Cd<sub>2</sub>SeTe (P3m1, no. 156), (11-20) biaxial strain, ε = +1%; HSE06 hybrid DFT; lattice strain Δd/d<sub>0</sub> of the (11-20) planes -0.960 %
87R-SiC, (11-20) biaxial strain, ε = -1.2%; HSE06 hybrid DFT; lattice strain Δd/d<sub>0</sub> of the (11-20) planes 0.437 %